An N atom (in ClH7HfN3Si; bonded to 2 H and Hf; accepting an H bond from N) of the adsorbed product of the step Hf-N-H* + SiH2Cl2 → Hf-N-SiH2Cl* + HCl (earlier: HfCl4 binds at N-H and loses Cl as HCl, then NH3 replaces the grafted group's Cl with NH2, releasing HCl (three times)) on NH2/NH-terminated β-Si3N4(0001) with 6.0 NH2 nm⁻² and 6.0 NH nm⁻² (0.67 nm⁻² coverage) was studied in PBEsol ΔSCF on r2SCAN+rVV10 geometries (remark: its lab check passed, but had no case like this; the product may have lower forms), where its N 1s binding energy (referenced to the vacuum level of the adsorbate-free surface, calibrated to one measured line) equals 401.31 eV and its nitrogen 1s core-electron binding energy shift (ΔCEBE) from the same level in the substrate equals 0.76 eV.